First-principles data

Task: estimate the r2SCAN+rVV10 result for a free-standing (100) film of 6 cation layers cut from antipolar orthorhombic (Pbca) HfO2 (indexed on a 10.0 × 5.2 × 5.0 Å cell, 2×1 cell, bare) (remark: not checked against measurements).
Answer: surface stress component parallel to the 10.08 Å lattice vector (positive = tensile) -1.46 N/m, surface stress perpendicular to the 10.08 Å cell edge (tensile positive) -0.05 N/m and magnitude of the surface stress fxy (x along the 10.08 Å cell edge) 3.25 N/m